[LDA] AlBaInO4 (P63) (remark: doubtful): hole mass (harmonic mean over directions) = 2.636 m_e